First-principles data

We ran rev-vdW-DF2 on rhombohedral Ca<sub>4</sub>O<sub>3</sub> (R-3m) and found that its cell volume per atom is 16.7 A^3/atom.